Calculated properties

FeIr5(010) surface (Cm, #8), 6.8 Å film by r²SCAN -> surface energy γ 2.97 J m-2
Ge2SnF8 (C2/m, #12), sheet, 1 layer by r²SCAN+rVV10 -> harmonic mean of the directional hole effective masses 2.551 m_e
Hf2ZrS4Se2 (C2), sheet, 2 layers by r²SCAN+D3(BJ) -> harmonic mean of the directional hole effective masses 0.262 m_e
Gd2SCl4 (C2/c, #15), Cl_S (q = 0) defect, 28-atom cell by r²SCAN -> total magnetic moment per cell 55 μB, highest spin moment of any atom 6.685 μB
LiScI4 (C2/m, #12) by rVV10 -> lowest zone-centre optic mode frequency (negative when imaginary) 51.80 cm-1
Sr3Si5 (P31m, #157), He_i (q = 0) defect, 24-atom cell by MGGAC -> near-Fermi-level density of states (DOS, window half-width ≈ 0.4 eV) 0.234 states/eV per atom
Zr8Al4CN3 (P-3m1), F substituting for N (site 2 of 2), 1 in 9 by r²SCAN -> lattice parameter a 3.265 angstrom, lattice parameter c 28.93 angstrom, average distance from the dopant site to its 6 nearest neighbors 2.397 angstrom, lattice volume change on a per-atom basis 0.321 %
Ni6SnTe2(100) surface (I4mm, #107), 7.5 Å film by PBEsol -> surface energy γ 1.30 J m-2
La3Bi2S (P-3m1), Se substituting for S, 1 in 4 by r²SCAN+SOC (remark: doubtful: it includes the strain energy of another functional's geometry) -> energy of substitution 0.19 eV
ordered Sc0.5Al0.5N (Pm, #6), Ga_Al defect (site 3 of 4), 1 in 8 by HSE06 -> theoretical largest spacing between adjacent energy levels near the Fermi level 4.420 eV, theoretical highest occupied to lowest unoccupied eigenvalue gap 4.420 eV
4H-zinc monosulfide, Sc_Zn defect (site 2 of 2), 1 in 16 by AM05 (remark: doubtful: the moment doesn't fit the electron count, so bands are partly filled on this k-mesh) -> total magnetic moment per cell 0.890 μB, highest spin moment of any atom 0.502 μB
Ti3Pt (Pm-3n), Mo substituting for Pt, 1 in 8 by r²SCAN -> near-Fermi-level density of states (DOS, window half-width ≈ 0.4 eV) 1.210 states/eV per atom
Sc5As4Se (I4/m, #87), Sc_i (q = 0) defect, 30-atom cell, from the pure elements by r²SCAN-L (remark: doubtful: it includes the strain energy of another functional's geometry) -> formation energy E_f 4.56 eV
Bi2Te3-type indium sesquitelluride, sheet, 2 layers by rev-vdW-DF2 -> near-Fermi-level density of states (DOS, window half-width ≈ 0.2 eV) 0.392 states/eV per atom
ZrCoHg (P-62m) by HSE06 (remark: doubtful) -> magnetic moment per atom 0.41 μB/atom
Cs2CaCd2S4 (C2/m, #12), V_Cd (q = 0) defect, 36-atom cell, from the pure elements by BEEF-vdW (remark: doubtful: it includes the strain energy of another functional's geometry) -> formation energy E_f 3.11 eV